Simulation summary

Formula & Symmetry & Case & Method & Remark & Result \\
\hline
Ru$_2$TaTi & P4/mmm, no. 123 & -1% uniaxial deformation along [001] & DFT-PBE & - & lattice constant a 3.126 Å; lattice constant c 6.247 Å; density 11.73 g/cm³; mean NN distance 2.693 Å; d$_{min}$(Ru–first shell) 2.680 Å; maximum first-shell Ru–neighbour separation r$_{max}$ 3.214 Å \\
CoMoSi & P-62m, no. 189 & - & DFT (LDA) & doubtful: it includes the strain energy of another functional's geometry & ΔE$_f$ -0.48 eV atom⁻¹ \\